First-principles data

According to r²SCAN, an interstitial hydrogen atom in intermetallic PtZnSn [F-43m, cubic] has a binding energy Eb of one inserted H atom of -0.62 eV, a volume occupied by a single inserted H atom of 4.5 Å3 and a net spin moment change of the simulation cell after inserting one hydrogen atom of 0.00 μB. At the r²SCAN level, an interstitial hydrogen atom in tantalum germanide (Ta5Ge3) [I4/mcm, tetragonal] shows a binding energy Eb of one inserted H atom of -0.01 eV, a volume occupied by a single inserted H atom of 2.6 Å3 and a net spin moment change of the simulation cell after inserting one hydrogen atom of 0.00 μB. According to r²SCAN, interstitial H in Ti8Ru8Ir8Ga7Si [F-43m] has a binding energy Eb of one inserted H atom of -1.22 eV, a volume occupied by a single inserted H atom of 4.2 Å3 and a net spin moment change of the simulation cell after inserting one hydrogen atom of 0.00 μB. At the r²SCAN level, an interstitial hydrogen atom in yttrium zirconium carbide (Y6Zr21C26) [Fm-3m, cubic] shows a binding energy Eb of one inserted H atom of 1.52 eV, a volume occupied by a single inserted H atom of -0.4 Å3 and a net spin moment change of the simulation cell after inserting one hydrogen atom of -0.96 μB. At the r²SCAN level, an interstitial hydrogen atom in Ni9Cu3Ge4Si2 [P-62m, hexagonal] shows a binding energy Eb of one inserted H atom of -0.86 eV, a volume occupied by a single inserted H atom of 3.4 Å3 and a net spin moment change of the simulation cell after inserting one hydrogen atom of 0.00 μB. According to r²SCAN, interstitial H in Co12Zn3InN3 [R3m] has a binding energy Eb of one inserted H atom of -0.32 eV, a volume occupied by a single inserted H atom of 2.5 Å3, a net spin moment change of the simulation cell after inserting one hydrogen atom of -0.98 μB and a net magnetic moment reduction caused by one added H atom of 0.98 μB. At the r²SCAN level, interstitial H in TaWCN [Pmm2] shows a binding energy Eb of one inserted H atom of -0.77 eV, a volume occupied by a single inserted H atom of 2.2 Å3 and a net spin moment change of the simulation cell after inserting one hydrogen atom of 0.00 μB. According to r²SCAN, an interstitial hydrogen atom in yttrium scandium aluminum oxide (Y3ScAl4O12) [Pm, monoclinic] has a binding energy Eb of one inserted H atom of -3.26 eV, a volume occupied by a single inserted H atom of 2.8 Å3 and a net spin moment change of the simulation cell after inserting one hydrogen atom of 1 μB. According to r²SCAN, an interstitial hydrogen atom in magnesium cadmium manganese telluride (MgCd2MnTe4) [I-4, tetragonal] has a binding energy Eb of one inserted H atom of -0.91 eV, a volume occupied by a single inserted H atom of -2.7 Å3 and a net spin moment change of the simulation cell after inserting one hydrogen atom of 1 μB. At the r²SCAN level, interstitial H in Mn9Fe11Ge12 [Amm2] shows a binding energy Eb of one inserted H atom of -0.09 eV, a volume occupied by a single inserted H atom of 0.0 Å3, a net spin moment change of the simulation cell after inserting one hydrogen atom of -0.59 μB and a net magnetic moment reduction caused by one added H atom of 0.59 μB. According to r²SCAN, an interstitial hydrogen atom in intermetallic PtCu2Be9 [P-4m2, tetragonal] (remark: in a cell of 24 atoms) has a binding energy Eb of one inserted H atom of -1.00 eV and a volume occupied by a single inserted H atom of 3.6 Å3. According to r²SCAN, interstitial H in Sc4BiSb3 [Pm-3m] has a binding energy Eb of one inserted H atom of -1.12 eV, a volume occupied by a single inserted H atom of 0.4 Å3 and a net spin moment change of the simulation cell after inserting one hydrogen atom of 0.00 μB.